{"compound": "the transition state of the gas-phase ligand exchange PtH(CH3)(cod) + BH3 → PtH2(cod) + BH2CH3", "system": "singlet path; cod: 1,5-cyclooctadiene", "method": "ωB97X-D3(BJ)", "length of the developing boron–carbon bond [Å]": 2.31, "Mayer bond order of the forming B-C bond": 0.28}
{"compound": "gaseous BMe3(PMe3)", "system": "name: trimethyl(trimethylphosphine)boron", "method": "ωB97X-D3(BJ)", "r(B-C) (center to ligand) [Å]": 1.631, "R_B–P [Å]": 1.959, "∠C–B–C [deg]": 113, "C-B-P bond angle [deg]": 106}
{"compound": "gaseous BPhCl2", "system": "name: dichloro(phenyl)borane", "method": "ωB97X-D3(BJ)", "r(B-C) (center to ligand) [Å]": 1.548, "r(B-Cl) (center to ligand) [Å]": 1.755, "C-B-Cl bond angle [deg]": 122, "∠Cl–B–Cl [deg]": 117}